First-principles data

crystal; symmetry; system; functional; result
Pd5Pt2Co; I4/mmm; AFM stacking of FM (101) layers; r²SCAN; largest spin moment on one atom 2.379 μB
NiSc5; C2/m; 8 GPa; HSE; density of states within about 0.2 eV of the Fermi level 0.796 states/eV per atom